First-principles data

Crystal  Symmetry  Theory  Result
CsVO2S  Pbcm  DFT (PBE)  E_f -2.0 eV/atom
CoV2O3F2  C2/c  the learned potential PET-OMATPES, at its own relaxed structure and not DFT's  volume after relaxation with a machine learning potential 10.81 Å^3/atom; formation energy from a machine learning potential at its own optimized geometries -2.407 eV/atom; energy relative to competing phases from a machine-learning potential at its own optimized geometries 104 meV per atom
WOs2B  Pnma  DFT (PBE)  E_f -0.1 eV/atom
Ba2CuNbO6  R-3m  r2SCAN meta-GGA  calculated minimum direct band gap 0.98 eV